First-principles data

Q: What does r2SCAN meta-GGA give for a V_N–2H complex near the Al$_2$O$_3$/GaN(0001) interface (at a depth of 0.9 Å in GaN, measured from interface 2 between its N face (000$\bar{1}$) and Al$_2$O$_3$) (remark: one site in one model; includes a wider rearrangement of the stack; the defect moves or rebonds away from this site; an unsure charge correction; the passivant doesn't stay bonded at the defect; not checked against measurements)?
A: The binding energy (positive if bound) relative to 2 free H atoms (Fermi level at the VBM of GaN) is 5.88 eV.

Task: estimate the r2SCAN meta-GGA result for a Si vacancy with added 2 H near the interface of Si$_4$O$_5$N$_2$ on Si(001) (depth in Si = 1.0 Å, relative to interface 1) (remark: one site in one model; includes a wider rearrangement of the stack; not checked against measurements).
Answer: binding energy (positive if bound) relative to 2 free H atoms (charge 0 before and after) 6.48 eV, binding energy (positive if bound) relative to 2 free H atoms (Fermi level at the VBM of Si) 6.30 eV, binding energy (positive if bound) relative to 2 free H atoms (Fermi level at mid-gap of Si) 6.48 eV and binding energy (positive if bound) relative to 2 free H atoms (Fermi level at the CBM of Si) 6.48 eV